Simulation summary

NaCuO2 (C2/m) by r2SCAN+rVV10 → mass density 4.45 g/cm³, E_hull (compound itself excluded from the hull) -88 meV/atom, cohesive energy Ec 3.92 eV/atom
InCl (Cm) by DFT (r2SCAN) → mass density 4.11 g/cm³, cohesive energy Ec 2.79 eV/atom [measured: InCl (P213): density 4.19 g/cm³ (yellow form), cohesive energy 2.95 eV per atom]
Na2ZrF6 (P-62m) by DFT (PBEsol) → mass density 4.09 g/cm³
Ba2SiTe4 (P2_1/m) by r2SCAN+rVV10 → mass density 5.20 g/cm³, E_hull (compound itself excluded from the hull) 3 meV/atom, cohesive energy Ec 4.04 eV/atom [measured: density 5.2 g/cm³ (monoclinic, calculated from lattice parameters, X-ray)]
beta-SrCN2 by r2SCAN+rVV10 → mass density 3.12 g/cm³, E_hull (compound itself excluded from the hull) -391 meV/atom, cohesive energy Ec 5.82 eV/atom
ThHf2Bi (Cmcm) by DFT (r2SCAN) → mass density 12.34 g/cm³, E_hull (compound itself excluded from the hull) 8 meV/atom, cohesive energy Ec 5.60 eV/atom, D(EF) 0.77 per eV per atom
Pt6Pb4B (R-3m) by DFT (PBE) → mass density 14.89 g/cm³, E_hull (compound itself excluded from the hull) 110 meV/atom, cohesive energy Ec 4.78 eV/atom, D(EF) 0.82 per eV per atom
Ba2ZnF6 (Cmce) by DFT (PBEsol) → mass density 5.65 g/cm³
FeGe2 (I4/mcm) by DFT (r2SCAN) → mass density 7.77 g/cm³, E_hull (compound itself excluded from the hull) 130 meV/atom, cohesive energy Ec 4.05 eV/atom, D(EF) 0.15 per eV per atom [measured: density 7.7 g/cm³ (tetragonal)]
AcInSi (P-6m2) by DFT (r2SCAN) → mass density 7.39 g/cm³, cohesive energy Ec 4.08 eV/atom, D(EF) 0.315 per eV per atom
TlBiF4 (P4/mmm) by DFT (r2SCAN) → mass density 7.70 g/cm³, E_hull (compound itself excluded from the hull) 39 meV/atom, cohesive energy Ec 3.67 eV/atom
CaSn(BO3)2 (R-3) by r2SCAN+rVV10 → mass density 4.21 g/cm³, E_hull (compound itself excluded from the hull) -15 meV/atom, cohesive energy Ec 6.22 eV/atom [measured: density 4.2 g/cm³ (nordenskiöldine, dolomite type, natural mineral)]